First-principles data

compound & system & functional & result \\
\hline
H-covered Si(001)-2×1 & reaction GeCl2(g) + H* → GeHCl2* (insertion in a surface bond) at a surface Ge atom next to Ge, 2.36 nm² cell & r²SCAN+rVV10 & Ge-Ge distance at the transition state (a bond that the reaction forms) 2.56 Å; TS bond length of the new Ge-H bond 1.71 angstrom; saddle-point distance R(Ge···H) of the bond broken in the reaction 1.97 angstrom; lower bound for the imaginary frequency ν‡ at the saddle point 244 cm⁻¹ \\
clean Ge(111)-(2×2) with adatoms & reaction GeH4(g) → GeH3* + H* (dissociative adsorption; GeH3 goes to the Ge rest atom and H to the Ge adatom) at an adatom and the nearest rest atom (bare Ge and bare Ge), 1.66 nm² supercell & r²SCAN+rVV10 & d(Ge–Ge) at the TS (bond formed) 2.81 angstrom; d(H–Ge) at the TS (bond formed) 1.89 angstrom; R(Ge-H) in the transition-state geometry, bond broken 1.81 angstrom; lower bound on the imaginary vibrational wavenumber of the transition state 333 cm⁻¹ \\